Computed values

| compound | space group | theory | result |
|---|---|---|---|
| monoclinic Ag5Au3Ca2In4Mg2 | Cm | PBEsol | mean distance from Au to its 11 nearest neighbours 3.032 Å; mean distance from Ag to its 11 nearest neighbours 3.045 Å |
| monoclinic Ag7Au2 | C2/m | r2SCAN | mean distance from Au to its 11 nearest neighbours 2.907 Å |
| Mg2ZrAgAuGa2 | P2/m | r2SCAN | mean distance from Au to its 11 nearest neighbours 2.903 Å; mean distance from Ag to its 11 nearest neighbours 2.903 Å |
| orthorhombic Ag5Au2Cu | Pmm2 | r2SCAN | mean distance from Au to its 11 nearest neighbours 2.859 Å |
| monoclinic Ag3Au5Ca2In4Mg2 | Cm | PBEsol | mean distance from Au to its 11 nearest neighbours 3.043 Å; mean distance from Ag to its 11 nearest neighbours 3.019 Å |
| monoclinic Ag2AuCu3Zn8 | Pm | r2SCAN | mean distance from Au to its 11 nearest neighbours 2.749 Å; mean distance from Cu to its 11 nearest neighbours 2.656 Å |